Relaxed structures from a DFT study of the reaction Si3H8* → SiH3SiHSiH3* + H* on Si-terminated C54-TiSi2(111) precovered with 8.8 Br per nm²

They can include metastable forms and reference structures, such as a clean host or a free molecule. Learned potentials proposed many of the starting structures, and made any amorphous part.

A slab (Br12Si48Ti24), relaxed in rev-vdW-DF2 with the first 30 atoms held:
84
Lattice="11.8869 0 0 -3.2621 11.4608 0 0 0 25" pbc="T T F"
Si 0.07 2.651 6
Si 6.014 2.651 6
Si 2.945 6.471 6
Si 8.889 6.471 6
Si -0.123 10.292 6
Si 5.82 10.292 6
Si 3.042 1.896 6.934
Si 8.986 1.896 6.934
Si -0.026 5.716 6.934
Si 5.917 5.716 6.934
Si 2.849 9.536 6.934
Si 8.792 9.536 6.934
Ti 5.072 0.384 7.256
Ti 11.016 0.384 7.256
Ti 2.004 4.204 7.256
Ti 7.947 4.204 7.256
Ti -1.065 8.024 7.256
Ti 4.879 8.024 7.256
Ti -0.968 3.448 8.19
Ti 4.975 3.448 8.19
Ti 1.907 7.269 8.19
Ti 7.85 7.269 8.19
Ti -1.162 11.089 8.19
Ti 4.782 11.089 8.19
Si 1.062 1.936 8.512
Si 7.005 1.936 8.512
Si 3.937 5.757 8.512
Si 9.88 5.757 8.512
Si 0.868 9.577 8.512
Si 6.812 9.577 8.512
Si 9.956 1.23 9.397
Si 6.9 5.032 9.446
Si -2.177 8.856 9.442
Si 4.004 1.25 9.461
Si 0.929 5.004 9.457
Si 3.748 8.849 9.475
Si 8.857 3.432 9.685
Si -0.189 7.296 9.718
Si 5.758 7.293 9.721
Si 2.688 11.147 9.694
Si 8.654 11.137 9.663
Si 2.972 3.451 9.801
Si 5.798 10.348 10.472
Si -0.156 10.396 10.532
Si 5.955 2.637 10.626
Si -0.069 2.685 10.63
Si 8.772 6.522 10.598
Si 2.848 6.489 10.658
Ti 8.016 1.128 11.009
Ti -1.15 4.982 11.047
Ti 4.894 5.021 11.021
Ti 2.012 1.189 11.139
Ti 1.799 8.827 11.218
Ti 7.772 8.797 11.169
Ti 10.874 0.329 11.907
Ti 4.925 0.505 11.946
Ti 1.751 4.119 11.878
Ti 7.832 4.16 11.883
Ti -1.174 7.967 12.025
Ti 4.739 7.958 12.039
Si -2.128 10.393 11.988
Si 9.858 2.643 12.116
Si 0.828 6.429 12.107
Si 3.675 10.432 12.087
Si 6.762 6.428 12.193
Si 5.314 3.169 12.795
Si 5.932 10.168 12.819
Si 0.521 1.815 13.118
Si 0.028 10.24 13.108
Si 3.196 2.186 13.239
Si 3.609 4.816 13.304
Si 9.243 5.73 13.263
Br 2.779 8.165 13.626
Br 8.76 8.193 13.677
Br 6.252 0.101 14.219
Br 0.298 3.79 14.248
Br 6.992 3.412 14.349
Br -0.001 7.002 14.311
Br 5.869 7.244 14.391
Br 11.574 0.239 14.722
Br -0.099 10.05 15.408
Br 3.07 1.889 15.484
Br 3.486 5.26 15.529
Br 9.276 5.379 15.564
